Within TM, CaMg₃Te₄ [Pm3̄m] is found to have a formation energy from the elements of -1.02 eV/atom.
Within optB88-vdW, Nb₂ZrTiS₄Se₄ [C2/m] is found to have a formation energy from the elements of -1.24 eV/atom.
Within PBEsol, Zr₂NiZn [P4/mmm] is found to have a formation energy from the elements of -0.31 eV/atom.
Within LDA, ZnIn₂GeO₆ [P3̄m1] (remark: doubtful: it includes the strain energy of another functional's geometry) is found to have a formation energy from the elements of -1.52 eV/atom.
CdAg₆Al [P6̄m2] was studied in MS0 (remark: doubtful: it includes the strain energy of another functional's geometry), where its formation energy from the elements equals -0.09 eV/atom.
Ru₄Al₃Ge [P4/mmm] was studied in RPA@PBEsol (remark: doubtful: it includes the strain energy of another functional's geometry), where its formation energy from the elements equals -0.55 eV/atom.
Ti₂RhPdGa₂ [P6̄m2] was studied in PBEsol, where its formation energy from the elements equals -0.74 eV/atom.
Ti₃VC₂Si₂ [P3m1] was studied in MS1, where its formation energy from the elements equals -0.70 eV/atom.
Within MACE-MPA-0 (machine-learned potential), Zn₆S₅O [Pm] is found to have a formation energy from the elements of -0.89 eV/atom.
Within GAM, Mg₄ZnS₄Te [Imm2] is found to have a formation energy from the elements of -0.82 eV/atom.
Within r2SCAN, YRh2GeAs [I4mm] is found to have a formation energy from the elements of -0.96 eV/atom.
Within rVV10, ordered P₂Se₀.₇₅S₀.₂₅ [Cm] is found to have a formation energy from the elements of -0.01 eV/atom.